When Cl trapped at a vacancy of Si in NiSi [Pnma] (Cl next to 6 Ni) is calculated with DFT (r2SCAN) (remark: rough, from a coarse k-mesh), the Ω$_{rel}$ is 7.4 Å3.
When the reaction Me-amd* + NH3* → HMe-amd* + NH2* on Rh(111) (HMe-amd: N,N'-dimethylacetamidine, Me-amd: N,N'-dimethylacetamidinate) is calculated with harmonic transition-state theory on rev-vdW-DF2 (remark: this method missed its lab check on barriers), the base-10 logarithm of the per-site forward rate constant in s⁻¹ at 200 °C and unit coverages is 4.6, the base-10 logarithm of the per-site forward rate constant in s⁻¹ at 300 °C and unit coverages is 5.6, the base-10 logarithm of the per-site forward rate constant in s⁻¹ at 400 °C and unit coverages is 6.3 and the log10 of the reverse rate constant in s⁻¹ at 300 °C, per site at unit coverages is 9.8.
We ran DFT (r2SCAN) on the recoil ejection of SiCl3 from the surface of H-terminated Si$_{0.5}$Ge$_{0.5}$(100)-(2×1) (one H per dimer atom) after addition of 4.9 HCl per nm² (surface-normal impulse toward the vacuum on all of SiCl$_3$, linked to the slab by 1 Si–Ge bond, its Si located 1.18 Å below the uppermost atom, 1.22 nm² cell at 0 K) (remark: Bader's method divides the host's own bonds unreliably) and found that its Bader effective charge of the struck silicon atom before momentum transfer is 2.17 e and its mean partial charge from Bader analysis on the germanium attached to it before momentum transfer is -0.01 e.
We ran r2SCAN+rVV10 on the reaction PH3(g) → PH2* + H* (dissociative adsorption) at two neighbouring rebonded atoms at a step's foot (bare Si and bare Si) on clean Si(001)-2×1 with rebonded SB steps (4.73 nm² cell) (remark: a structure isn't fully relaxed; other bonds change too; the steps were kept buckled, though a level form with spins is lower in some methods) and found that its interatomic distance of the newly created P-Si bond in the reaction product is 2.27 Å and its interatomic distance of the newly created H-Si bond in the reaction product is 1.49 Å.
We ran PBEsol ΔSCF on r2SCAN+rVV10 geometries on a Hf atom (bonded to 4 Cl, and to 2 Ru of the surface) of intact adsorbed HfCl4 on pristine Ru(0001) (0.99 nm⁻² coverage) (remark: its lab check passed, but had no case like this; its calibration, in a metal, may not carry over; less sure for a transition metal in a compound) and found that its Fermi-referenced Hf 4f7/2 XPS binding energy calibrated to a single measured peak is 15.34 eV.
We ran PBE0-D3(BJ)//ωB97X-D3(BJ) on the gas-phase ion-pair formation e⁻ + W(tBu)Cl5 → W(tBu)Cl4⁺ + Cl⁻ + e⁻ (remark: not checked against measurements; a ground state's spin is unsure) and found that its 0 K thermochemical threshold energy is 6.23 eV.
When FeH$_2$(CO)$_4$(g) dissociating to FeH$_2$(CO)$_3$(g) and CO(g) is calculated with B2GP-PLYP-D3(BJ)//ωB97X-D3(BJ) (remark: not checked against measurements), the bond dissociation energy (BDE) at 0 K is 2.50 eV.
When an O atom (bonded to 2 In and 2 Zn at 1.92 to 2.40 Å) in amorphous InGaZnO_x (In/Ga/Zn molar ratio 4/1/1) (defect-free, melt-quenched sample 2) is calculated with r2SCAN with semicore states (remark: such values missed their lab check; a learned potential made the glass), the nuclear quadrupole coupling constant C_Q of ¹⁷O is 3.21 MHz.